We ran r2SCAN on MgTi₂O₄ (Fd3̄m) ((001) plane strained biaxially by +2%, remaining dimensions unchanged) and found that its density of states within about 0.4 eV of the Fermi energy is 0.453 states/eV per atom, its degree of spin polarisation around EF is 84.53 %, its maximum local spin moment is 0.844 Bohr magnetons, its energy relative to the unstrained structure is 9.688 meV/atom and its average in-plane stress (tensile positive) is 7.301 GPa.
We ran RPBE on GeSi₃O₈ (P3) (remark: doubtful: it includes the strain energy of another functional's geometry) and found that its formation energy per atom is -2.14 eV atom⁻¹.
We ran PBEsol on Cs₂TaNbO₆ (Pmm2) and found that its polycrystalline shear modulus in the Voigt-Reuss-Hill approximation is 31.98 GPa, its Young's modulus (Voigt–Reuss–Hill average) is 83.31 GPa, its polycrystalline Poisson's ratio ν (Hill average) is 0.303, its longitudinal wave velocity of the polycrystalline aggregate is 4.353 km/s and its polycrystalline transverse sound velocity is 2.316 km/s.
We ran PBEsol on MgSnO3 (Pnma) and found that its atomic volume is 11.0 Å3/atom.